Crystal	Case	Method	net magnetization [μB per atom]
FeInZr2	(110)-oriented slab, with a thickness of about 9 Å, orientation given in the ordered crystal's own axes	HSE06	0.1